DFT results

We ran r²SCAN on Ba on SiGe(110) and found that its interface energy per unit area is -0.50 J/m2.